[PBE+D2] (110)-oriented Heusler LiAg2Sn surface (space group Fm-3m), 9.3 Å film: work function = 4.08 eV
[HSE] InGaPSb (space group P3m1): calculated band gap = 0.66 eV